tetragonal LaRh2PtB [P4/mmm] by r²SCAN -> DOS at the Fermi level (SOC included) 0.13 per eV per atom, atomisation energy per atom including spin-orbit effects 5.93 eV atom⁻¹
orthorhombic HfPd8Al2 [Immm] by r²SCAN -> DOS at the Fermi level (SOC included) 0.34 per eV per atom
Rh2PdSn [I4/mmm] by r²SCAN -> DOS at the Fermi level (SOC included) 1.19 per eV per atom
BaPtAu11 [C2/m] by r²SCAN -> DOS at the Fermi level (SOC included) 0.28 per eV per atom
triclinic IrPdPt3 [P-1] by r²SCAN -> DOS at the Fermi level (SOC included) 1.46 per eV per atom
V3W3Si2 [R32] by r²SCAN -> DOS at the Fermi level (SOC included) 0.38 per eV per atom, atomisation energy per atom including spin-orbit effects 6.14 eV atom⁻¹
Ni3RuIr3 [P63/m] by r²SCAN -> DOS at the Fermi level (SOC included) 1.22 per eV per atom, atomisation energy per atom including spin-orbit effects 5.53 eV atom⁻¹
tetragonal Sc5Rh4Ir [P4/mmm] by r²SCAN -> DOS at the Fermi level (SOC included) 0.26 per eV per atom, atomisation energy per atom including spin-orbit effects 5.83 eV atom⁻¹
triclinic RbHg2F8 [P-1] by r²SCAN -> DOS at the Fermi level (SOC included) 0.38 per eV per atom
hexagonal Sc6CrTe2 [P-62m] by r²SCAN -> DOS at the Fermi level (SOC included) 0.64 per eV per atom
rhombohedral BaCa2Pt7B2 [R-3m] by r²SCAN -> DOS at the Fermi level (SOC included) 0.24 per eV per atom
monoclinic Ca2Pd6Sb [C2/m] by r²SCAN -> DOS at the Fermi level (SOC included) 0.45 per eV per atom
tetragonal Pt4Zn3In [I4/mmm] by r²SCAN -> DOS at the Fermi level (SOC included) 0.20 per eV per atom
hexagonal La5Bi3Br [P6_3/mcm] by r²SCAN+rVV10 -> DOS at the Fermi level (SOC included) 0.54 per eV per atom
tetragonal CrPd5Au2 [I4/mmm] by r²SCAN -> DOS at the Fermi level (SOC included) 0.87 per eV per atom
rhombohedral Y6TeS12 [R-3] by r²SCAN -> DOS at the Fermi level (SOC included) 0.14 per eV per atom
rhombohedral Ag6BiCl12 [R-3] by r²SCAN+rVV10 -> DOS at the Fermi level (SOC included) 0.61 per eV per atom
monoclinic Ca3Pd4Bi2 [C2/m] by r²SCAN -> DOS at the Fermi level (SOC included) 0.29 per eV per atom
monoclinic copper antimony diselenide (CuSbSe2) [Pm] by r²SCAN+rVV10 -> DOS at the Fermi level (SOC included) 0.04 per eV per atom
orthorhombic CoNi2Pt6 [Fmmm] by r²SCAN -> DOS at the Fermi level (SOC included) 0.81 per eV per atom, atomisation energy per atom including spin-orbit effects 5.08 eV atom⁻¹
tetragonal Sc2TaRh9 [P4/mmm] by r²SCAN -> DOS at the Fermi level (SOC included) 0.85 per eV per atom, atomisation energy per atom including spin-orbit effects 5.88 eV atom⁻¹
cubic Ti6PdAu [Pm-3] by r²SCAN -> DOS at the Fermi level (SOC included) 0.81 per eV per atom
trigonal NaAcAu2P2 [P-3m1] by r²SCAN -> DOS at the Fermi level (SOC included) 0.08 per eV per atom
AgAu8Ga6 [R-3] by r²SCAN -> DOS at the Fermi level (SOC included) 0.28 per eV per atom